DFT results

compound; system; theory; remark; result
one Sc atom on a perfect, vacancy-free 1H-MoSe2 ML sheet (freestanding); where it lands, in a periodic sheet of 81 atoms; r2SCAN+rVV10; -; "ε_HOMO relative to E_vac on the atom's side -3.84 eV; LUMO energy relative to the vacuum level on the atom's side -3.63 eV"
α-PbO2-structured TiO2 with 2 Y_Ti and 1 W_Ti substitutions in 8 formula units; lowest arrangement found, stress-free; DFT (LDA); "the same calculation in r2SCAN+rVV10 missed its lab check; the α-PbO2-type cell is partly reconstructed; these methods wrongly put other TiO2 phases below rutile; the α-PbO2-type cell's phonons weren't tested"; energy relative to rutile -250.8 meV per formula unit
conversion of adsorbed CHC and adsorbed oxygen into adsorbed C2 and adsorbed OH on Cu(111); -; harmonic transition-state theory on RPBE//rev-vdW-DF2; -; "log₁₀(k_1/s⁻¹), forward step, per site with θ = 1 for each adsorbed reactant, T = 200 °C 5.1; log₁₀(k_1/s⁻¹), forward step, per site with θ = 1 for each adsorbed reactant, T = 300 °C 6.5; log₁₀(k_1/s⁻¹), forward step, per site with θ = 1 for each adsorbed reactant, T = 400 °C 7.6; log10 of the reverse rate constant in s⁻¹ at 300 °C, per site at unit coverages 6.9"
α-cristobalite SiO2(101) with 4.9 single silanols per nm²; "reaction In-O-H* + HfCl4 → In-O-HfCl3* + HCl (next cycle's ligand exchange; following O-H* + InMe3 → O-InMe2* + CH4 and then O-InMe2* + H2O → O-InMe(OH)* + CH4 and then O-InMe(OH)* + H2O → O-In(OH)2* + CH4; the grafted In is bonded to one O and one OH of the surface), 1.63 nm² cell"; r2SCAN+rVV10; -; Hf-O bond length of the newly formed bond in the product 1.89 Å